DFT results

Within DD-r2SCAN, vanadium (V, which isn't a vacancy) on Al's site in wurtzite AlN (P63mc) (net spin 0 μB at charge +2 and 1 μB at charge +1) (remark: such barriers missed their lab check, and real ones can be far lower) is found to have an E_b,p (classical, CC diagram, q = +1 before capture) of 0.22 eV and an E_b (Marcus), hole capture, q = +1 of 0.19 eV.